Relaxed structures from a DFT study of interstitial F at the Ga core of the 30° Shockley partial in GaAs (F-43m)

They can include metastable forms and reference structures, such as a clean host or a free molecule. Learned potentials proposed many of the starting structures, and made any amorphous part.

The defect in the dipole's cell (As288FGa288, charge +1), relaxed in r2SCAN:
577
Lattice="21.4436 -19.6645 0.9696 20.3312 19.6645 -0.8532 0 0 16.0337" pbc="T T T"
As 12.493 9.406 -0.36
Ga 28.722 10.223 -0.282
As 17.194 6.133 -0.184
As 24.149 6.125 -0.151
Ga 19.513 6.943 -0.151
Ga 26.453 6.943 -0.207
As 19.487 9.396 -0.164
As 26.424 9.392 -0.209
Ga 14.828 10.213 -0.233
Ga 21.803 10.209 -0.158
As 14.854 12.676 -0.207
Ga 24.113 13.48 -0.151
As 21.911 2.853 -0.071
Ga 17.259 3.683 -0.118
Ga 24.212 3.674 -0.099
As 21.804 12.663 -0.124
Ga 17.185 13.488 -0.132
As 24.136 15.934 -0.077
Ga 22.027 0.402 0.05
As 17.247 15.946 -0.044
Ga 19.58 16.78 -0.019
As 12.968 -0.455 0.142
Ga 15.213 0.415 0.054
Ga 26.856 -2.862 0.234
Ga 12.986 -2.916 0.287
As 31.643 -3.602 0.383
Ga 10.728 -6.303 0.469
Ga 31.624 -6.087 0.493
As 10.756 -3.894 0.476
As 8.392 -7.008 0.598
Ga 6.098 -2.898 0.719
Ga 34.001 -2.861 0.832
As 6.138 -0.424 0.857
Ga 3.901 0.445 0.965
As 41.209 -0.42 1.105
As 34.253 -0.409 1.206
Ga 38.918 0.418 1.171
As 4.219 2.887 1.203
Ga 6.581 3.687 1.266
As 6.636 6.145 1.369
Ga 34.52 3.77 1.467
As 34.532 6.205 1.523
As 32.198 3.063 1.601
Ga 8.981 6.927 1.557
Ga 11.327 10.248 1.619
Ga 32.139 0.661 1.693
As 11.426 2.81 1.682
As 13.688 6.13 1.721
Ga 29.911 6.989 1.683
As 29.893 9.43 1.7
As 9.581 -0.62 1.764
Ga 13.742 3.675 1.797
Ga 27.669 3.689 1.834
As 27.621 6.14 1.79
Ga 16.016 6.945 1.805
As 16 9.401 1.783
As 22.959 9.391 1.841
Ga 18.325 10.213 1.837
Ga 25.268 10.205 1.804
As 25.261 12.655 1.834
As 30.011 -0.438 1.889
As 18.432 2.858 1.91
As 25.381 2.856 1.91
Ga 20.743 3.673 1.92
As 20.678 6.125 1.861
Ga 22.988 6.939 1.852
As 18.339 12.67 1.873
Ga 20.659 13.488 1.891
Ga 25.526 0.405 2.02
As 20.709 15.944 1.974
Ga 23.025 16.776 1.956
As 16.277 -0.414 2.113
As 23.225 -0.418 2.055
Ga 11.764 0.397 2.075
Ga 18.574 0.41 2.07
As 18.726 -16.783 2.207
Ga 21.043 -15.953 2.175
As 21.106 -13.499 2.25
As 21.045 -3.683 2.191
Ga 16.409 -2.866 2.216
Ga 23.356 -2.869 2.194
Ga 16.507 -12.657 2.304
Ga 23.427 -12.682 2.26
As 16.504 -10.211 2.331
As 23.449 -10.226 2.289
Ga 18.814 -9.399 2.289
Ga 25.775 -9.415 2.333
As 25.767 -6.957 2.307
As 18.79 -6.948 2.273
Ga 21.102 -6.135 2.258
As 14.116 -3.703 2.306
As 28.051 -3.683 2.284
Ga 30.378 -2.852 2.311
Ga 14.156 -6.155 2.351
Ga 28.093 -6.143 2.378
Ga 9.555 -3.008 2.407
As 30.448 -10.26 2.485
Ga 11.876 -9.438 2.465
As 11.861 -6.996 2.494
As 32.791 -6.938 2.538
Ga 7.232 -6.198 2.614
As 7.249 -3.754 2.668
Ga 7.492 0.416 2.744
Ga 35.132 -6.156 2.757
As 35.182 -3.691 2.842
Ga 37.536 -2.882 2.935
As 2.831 -0.423 2.973
Ga 0.549 0.424 3.033
As 37.723 -0.419 3.148
Ga 35.438 0.426 3.265
As 7.795 2.828 3.259
As 35.595 2.893 3.458
F 32.209 0.654 3.619
Ga 10.169 3.586 3.608
As 10.163 6.071 3.594
Ga 33.384 6.986 3.557
Ga 31.078 3.777 3.683
As 31.068 6.21 3.678
Ga 12.491 6.928 3.7
As 12.494 9.404 3.65
Ga 28.734 10.228 3.717
As 14.926 2.855 3.845
As 28.828 2.87 3.839
As 17.189 6.126 3.825
Ga 26.459 6.951 3.8
As 19.488 9.395 3.842
As 26.431 9.401 3.796
Ga 14.826 10.217 3.775
Ga 21.805 10.212 3.849
As 14.846 12.681 3.804
As 21.917 2.855 3.933
Ga 17.252 3.672 3.894
Ga 24.216 3.675 3.908
As 24.156 6.127 3.853
Ga 19.51 6.94 3.857
As 21.815 12.668 3.882
Ga 17.178 13.489 3.877
Ga 24.128 13.489 3.855
As 24.179 15.948 3.927
Ga 22.059 0.404 4.044
Ga 28.969 0.416 3.953
As 17.231 15.948 3.967
Ga 19.561 16.778 3.99
As 19.766 -0.417 4.064
As 26.679 -0.419 4.056
Ga 15.056 0.411 4.087
As 22.184 -16.78 4.171
Ga 17.579 -15.954 4.228
Ga 24.514 -15.95 4.183
As 17.577 -3.689 4.217
As 24.536 -3.688 4.222
Ga 19.878 -2.868 4.185
As 12.732 -0.434 4.197
As 17.637 -13.497 4.296
As 24.583 -13.496 4.268
Ga 19.951 -12.678 4.262
Ga 26.916 -12.685 4.332
As 19.966 -10.222 4.291
Ga 15.349 -9.411 4.349
Ga 22.283 -9.407 4.289
As 15.326 -6.963 4.339
As 22.268 -6.952 4.271
Ga 17.631 -6.14 4.279
Ga 24.589 -6.143 4.296
Ga 12.94 -2.883 4.298
Ga 26.855 -2.868 4.256
As 13.048 -10.244 4.435
As 26.949 -10.224 4.352
As 29.295 -6.937 4.412
As 31.648 -3.586 4.411
Ga 29.284 -9.412 4.462
Ga 10.67 -6.139 4.485
Ga 31.626 -6.078 4.506
As 10.636 -3.66 4.498
As 8.383 -6.99 4.602
Ga 6.168 -2.9 4.72
As 6.413 -0.436 4.814
Ga 34.026 -2.874 4.864
Ga 4.088 0.419 4.935
As 41.142 -0.421 5.118
Ga 38.855 0.422 5.189
As 4.248 2.875 5.2
As 34.402 -0.451 5.329
Ga 6.596 3.678 5.259
As 6.646 6.139 5.365
Ga 32.276 0.654 5.541
Ga 34.533 3.78 5.51
As 34.539 6.213 5.551
Ga 8.986 6.927 5.559
Ga 11.327 10.25 5.626
As 11.384 2.786 5.713
As 32.226 3.056 5.711
As 13.676 6.113 5.734
Ga 29.905 6.997 5.697
As 29.891 9.435 5.705
Ga 13.722 3.65 5.814
Ga 27.662 3.689 5.843
As 27.617 6.141 5.797
Ga 16.008 6.935 5.812
As 15.997 9.394 5.788
As 22.958 9.388 5.848
Ga 18.323 10.208 5.842
Ga 25.266 10.2 5.811
As 25.255 12.649 5.846
As 18.438 2.858 5.915
As 25.373 2.856 5.918
Ga 20.747 3.673 5.925
As 20.68 6.124 5.867
Ga 22.99 6.937 5.857
As 18.341 12.666 5.875
Ga 20.661 13.488 5.893
Ga 23.031 16.784 5.947
As 30.148 -0.395 6.019
Ga 18.593 0.409 6.04
Ga 25.494 0.404 6.037
As 20.715 15.945 5.969
As 16.302 -0.42 6.059
As 23.202 -0.421 6.069
As 18.713 -16.781 6.217
Ga 21.033 -15.951 6.183
As 21.041 -3.684 6.205
Ga 16.41 -2.871 6.209
Ga 23.352 -2.871 6.205
As 21.101 -13.496 6.259
Ga 16.513 -12.654 6.32
Ga 23.422 -12.675 6.27
As 16.505 -10.208 6.347
As 23.449 -10.22 6.298
Ga 18.815 -9.398 6.301
Ga 25.775 -9.41 6.344
As 25.771 -6.951 6.317
As 18.788 -6.948 6.287
Ga 14.16 -6.159 6.344
Ga 21.1 -6.136 6.269
As 14.118 -3.708 6.283
As 28.065 -3.671 6.298
Ga 11.625 0.385 6.27
Ga 11.875 -9.442 6.437
As 11.864 -7.002 6.434
Ga 28.099 -6.134 6.39
Ga 30.396 -2.837 6.356
As 30.449 -10.261 6.492
As 32.789 -6.937 6.55
Ga 7.226 -6.211 6.631
Ga 9.522 -3.007 6.623
As 7.224 -3.772 6.713
Ga 35.132 -6.16 6.779
As 35.178 -3.7 6.882
As 2.865 -0.414 6.908
Ga 7.35 0.437 6.943
Ga 37.532 -2.885 6.957
Ga 0.574 0.425 6.984
As 37.741 -0.426 7.209
As 9.515 -0.613 7.252
As 7.758 2.855 7.286
Ga 35.472 0.444 7.369
As 35.617 2.905 7.492
Ga 10.148 3.603 7.63
As 10.154 6.082 7.605
Ga 33.371 7.012 7.574
Ga 31.054 3.793 7.73
As 31.058 6.225 7.693
Ga 12.488 6.931 7.708
As 12.494 9.405 7.657
Ga 28.721 10.223 7.723
As 17.194 6.133 7.831
Ga 26.453 6.942 7.811
As 26.424 9.391 7.804
Ga 14.829 10.209 7.783
As 14.858 12.67 7.812
As 14.947 2.853 7.851
As 21.911 2.853 7.943
As 28.804 2.892 7.854
Ga 17.259 3.682 7.897
Ga 24.213 3.673 7.919
As 24.149 6.124 7.863
Ga 19.514 6.943 7.863
As 19.487 9.395 7.85
Ga 21.803 10.209 7.856
As 21.804 12.663 7.891
Ga 17.189 13.483 7.884
Ga 24.113 13.48 7.863
As 24.136 15.934 7.937
As 26.663 -0.416 8.049
Ga 28.938 0.446 7.974
As 17.254 15.94 7.97
Ga 19.585 16.778 7.995
As 19.727 -0.414 8.079
Ga 15.213 0.414 8.068
Ga 22.029 0.402 8.058
As 22.19 -16.781 8.168
Ga 24.521 -15.953 8.179
Ga 17.594 -15.947 8.248
As 17.561 -3.682 8.227
As 24.535 -3.687 8.229
Ga 19.866 -2.864 8.194
As 12.968 -0.456 8.157
As 17.643 -13.493 8.31
As 24.587 -13.499 8.267
Ga 19.955 -12.675 8.274
Ga 26.921 -12.696 8.333
As 19.97 -10.221 8.3
Ga 22.286 -9.407 8.3
As 22.27 -6.952 8.28
Ga 17.62 -6.134 8.289
Ga 24.589 -6.141 8.305
Ga 12.986 -2.916 8.303
Ga 26.852 -2.864 8.263
As 13.028 -10.208 8.447
As 26.95 -10.232 8.358
Ga 15.339 -9.402 8.36
As 15.313 -6.953 8.351
As 29.292 -6.941 8.423
As 31.647 -3.599 8.432
Ga 29.283 -9.416 8.47
Ga 10.728 -6.303 8.483
Ga 31.622 -6.083 8.519
As 10.756 -3.894 8.491
As 8.391 -7.008 8.607
Ga 6.098 -2.898 8.733
Ga 34.006 -2.811 8.878
As 6.138 -0.424 8.87
Ga 3.901 0.445 8.977
As 41.235 -0.424 9.116
Ga 38.954 0.417 9.186
As 4.219 2.887 9.217
As 34.161 -0.363 9.289
Ga 6.581 3.687 9.282
As 6.636 6.144 9.385
Ga 34.493 3.761 9.525
As 34.528 6.2 9.553
Ga 8.981 6.927 9.574
Ga 11.328 10.247 9.636
As 11.426 2.809 9.699
As 32.192 3.01 9.7
As 13.689 6.129 9.738
Ga 29.893 7.024 9.702
As 29.885 9.456 9.714
As 9.58 -0.62 9.778
Ga 13.742 3.673 9.813
As 27.614 6.145 9.81
Ga 16.017 6.942 9.821
As 16.002 9.398 9.8
Ga 25.267 10.206 9.818
As 25.26 12.657 9.848
As 18.431 2.858 9.925
As 25.373 2.859 9.93
Ga 20.741 3.673 9.935
Ga 27.664 3.691 9.876
As 20.677 6.125 9.876
Ga 22.988 6.94 9.867
As 22.959 9.392 9.856
Ga 18.326 10.21 9.853
As 18.342 12.666 9.889
Ga 20.661 13.486 9.907
As 30.04 -0.408 9.987
Ga 25.496 0.407 10.04
As 20.712 15.942 9.99
Ga 23.027 16.775 9.972
As 16.277 -0.413 10.128
As 23.205 -0.42 10.07
Ga 11.764 0.396 10.091
Ga 18.574 0.41 10.083
As 18.738 -16.785 10.225
Ga 21.049 -15.952 10.191
As 21.04 -3.684 10.208
Ga 16.409 -2.865 10.232
Ga 23.35 -2.87 10.211
As 21.109 -13.498 10.267
Ga 16.502 -12.66 10.328
Ga 23.429 -12.682 10.277
As 23.45 -10.226 10.306
Ga 18.812 -9.401 10.307
As 25.765 -6.958 10.325
As 18.788 -6.949 10.29
Ga 21.1 -6.136 10.275
As 14.116 -3.7 10.322
As 28.047 -3.681 10.307
Ga 30.365 -2.826 10.348
As 16.503 -10.212 10.35
Ga 25.774 -9.415 10.35
Ga 14.156 -6.152 10.368
Ga 28.09 -6.139 10.398
Ga 9.554 -3.008 10.422
Ga 32.165 0.666 10.39
As 30.449 -10.261 10.502
Ga 11.874 -9.43 10.484
As 11.86 -6.99 10.511
As 32.794 -6.94 10.557
Ga 7.231 -6.197 10.626
As 7.248 -3.753 10.682
Ga 35.136 -6.156 10.771
Ga 7.49 0.415 10.76
As 35.195 -3.696 10.856
Ga 37.551 -2.89 10.95
As 2.841 -0.425 10.989
Ga 0.563 0.424 11.049
As 37.79 -0.434 11.158
Ga 35.51 0.374 11.252
As 7.794 2.828 11.275
As 35.621 2.862 11.472
Ga 10.169 3.585 11.625
As 10.163 6.07 11.611
Ga 33.376 7.001 11.575
Ga 31.077 3.861 11.706
As 31.047 6.274 11.696
Ga 12.492 6.926 11.716
As 12.495 9.401 11.666
Ga 28.727 10.243 11.734
As 17.189 6.125 11.843
Ga 26.453 6.959 11.816
As 26.427 9.408 11.813
Ga 14.827 10.213 11.791
As 14.85 12.676 11.817
As 14.926 2.855 11.862
As 28.837 2.869 11.859
Ga 17.252 3.672 11.911
Ga 24.208 3.679 11.925
As 24.152 6.131 11.87
Ga 19.511 6.939 11.875
As 19.489 9.394 11.861
Ga 21.806 10.211 11.866
As 21.816 12.668 11.9
Ga 17.182 13.484 11.895
Ga 24.129 13.489 11.872
As 24.179 15.948 11.946
Ga 28.906 0.39 12.001
As 21.91 2.856 11.95
As 17.239 15.94 11.984
Ga 19.567 16.775 12.007
As 19.757 -0.417 12.081
As 26.623 -0.42 12.076
Ga 15.058 0.412 12.103
Ga 22.046 0.406 12.06
As 22.19 -16.78 12.187
Ga 17.584 -15.956 12.244
Ga 24.518 -15.95 12.199
As 17.576 -3.687 12.234
As 24.527 -3.691 12.238
Ga 19.876 -2.867 12.203
As 12.733 -0.433 12.214
As 17.642 -13.499 12.312
As 24.586 -13.495 12.285
Ga 19.953 -12.678 12.279
Ga 26.918 -12.685 12.349
As 19.966 -10.223 12.308
Ga 22.283 -9.408 12.306
As 22.265 -6.954 12.288
Ga 17.631 -6.138 12.296
Ga 24.584 -6.145 12.313
Ga 12.94 -2.881 12.315
Ga 26.841 -2.865 12.272
As 26.95 -10.223 12.369
Ga 15.35 -9.405 12.366
As 15.327 -6.958 12.356
As 29.297 -6.936 12.427
As 31.659 -3.586 12.418
As 13.049 -10.231 12.452
Ga 29.284 -9.411 12.478
Ga 10.669 -6.134 12.502
Ga 31.627 -6.072 12.519
As 10.636 -3.656 12.515
As 8.379 -6.979 12.619
Ga 6.168 -2.902 12.737
As 6.414 -0.438 12.833
Ga 34.041 -2.849 12.861
Ga 32.253 0.661 12.878
Ga 4.089 0.418 12.956
As 41.165 -0.425 13.137
Ga 38.887 0.42 13.202
As 4.248 2.874 13.219
As 34.377 -0.43 13.272
Ga 6.596 3.677 13.277
As 6.646 6.138 13.382
Ga 34.514 3.767 13.49
As 32.23 2.989 13.646
As 34.537 6.204 13.555
Ga 8.986 6.927 13.575
Ga 11.328 10.248 13.641
As 11.384 2.786 13.73
Ga 29.888 7.032 13.713
As 29.884 9.461 13.725
Ga 13.722 3.65 13.832
Ga 27.655 3.696 13.836
As 13.676 6.113 13.751
As 27.61 6.15 13.812
Ga 16.008 6.935 13.83
As 15.997 9.394 13.807
Ga 25.265 10.202 13.83
As 18.436 2.858 13.934
As 25.366 2.861 13.933
Ga 20.745 3.673 13.945
As 20.679 6.125 13.886
Ga 22.989 6.938 13.876
As 22.958 9.389 13.867
Ga 18.323 10.208 13.861
As 18.341 12.666 13.895
As 25.255 12.65 13.866
Ga 20.661 13.488 13.912
As 30.239 -0.349 13.965
As 20.715 15.944 13.991
Ga 23.031 16.783 13.967
As 16.301 -0.419 14.078
As 23.179 -0.422 14.089
Ga 18.592 0.41 14.061
Ga 25.46 0.409 14.052
As 18.725 -16.783 14.23
Ga 21.04 -15.95 14.2
As 21.037 -3.686 14.223
Ga 16.41 -2.87 14.227
Ga 23.347 -2.872 14.222
As 21.105 -13.496 14.275
Ga 16.508 -12.657 14.331
Ga 23.424 -12.674 14.287
As 23.451 -10.218 14.314
Ga 18.814 -9.399 14.317
As 18.787 -6.949 14.304
As 25.774 -6.948 14.332
Ga 21.099 -6.137 14.287
As 14.118 -3.705 14.301
As 28.072 -3.661 14.305
Ga 30.393 -2.786 14.329
Ga 11.625 0.385 14.288
As 16.505 -10.21 14.362
Ga 25.777 -9.407 14.36
Ga 14.161 -6.156 14.361
Ga 28.102 -6.125 14.402
As 30.45 -10.261 14.507
Ga 11.874 -9.434 14.454
As 11.864 -6.995 14.451
As 32.792 -6.94 14.56
Ga 9.522 -3.006 14.641
Ga 7.225 -6.21 14.653
As 7.224 -3.771 14.732
Ga 35.134 -6.162 14.785
As 35.187 -3.703 14.874
As 2.864 -0.414 14.932
Ga 37.537 -2.885 14.967
Ga 0.573 0.424 15.012
Ga 7.35 0.436 14.962
As 37.744 -0.426 15.201
As 9.515 -0.613 15.271
Ga 35.473 0.443 15.287
As 7.758 2.855 15.304
As 35.618 2.9 15.472
Ga 10.148 3.604 15.648
Ga 31.058 3.791 15.64
As 10.154 6.082 15.622
Ga 33.373 7.011 15.573
As 31.06 6.224 15.679
Ga 12.488 6.932 15.725
As 28.807 2.896 15.844
Ga 28.937 0.447 15.887
As 14.947 2.853 15.869
As 26.664 -0.414 16.039
As 19.726 -0.414 16.101
As 22.19 -16.781 16.188
Ga 24.521 -15.954 16.199
As 17.561 -3.682 16.245
As 24.538 -3.685 16.244
Ga 19.866 -2.864 16.213
Ga 17.594 -15.949 16.253
As 17.643 -13.494 16.321
As 24.587 -13.499 16.284
Ga 19.955 -12.676 16.289
As 19.97 -10.221 16.316
Ga 22.286 -9.406 16.316
As 22.271 -6.952 16.296
Ga 17.62 -6.134 16.306
Ga 24.591 -6.14 16.319
Ga 26.921 -12.696 16.35
As 26.95 -10.231 16.375
Ga 15.339 -9.403 16.374
As 15.313 -6.953 16.367
As 29.293 -6.941 16.435
As 13.028 -10.208 16.459
Ga 29.283 -9.417 16.484
